Calculated properties

Calculations on Rh4 Sn1 Y3 [R$\bar{3}$m, #166] with r2SCAN meta-GGA yield an absorption of a small sphere in water (400 to 700 nm) of 18 μm²/μm³ and an absorption of a small sphere in water (700 to 1350 nm) of 7.9 μm²/μm³. With r2SCAN meta-GGA, we obtain for Fe1 Ni1 Pt6 [P4/mmm, #123] a net magnetic moment of 0.77 μB per atom. Calculations on C$_7$H$_{12}$N$_2$O$_3$ [P$\bar{1}$, #2] with r²SCAN+rVV10 shifted to the HSE06 gap yield a refractive index at 589 nm (at 14° from b) of 1.55, a refractive index at 589 nm (at 19° from c) of 1.66 and a refractive index at 589 nm (at 13° from a) of 1.67. With r²SCAN+rVV10, we obtain for F1 P1 S2 [Pnna, #52] a shear modulus of 9.2 GPa, a Young's modulus of 23.6 GPa, a Poisson ratio of 0.28, a density of 2.24 g/cm³, a hydrostatic bulk modulus of 12.2 GPa and a universal anisotropy index of 11.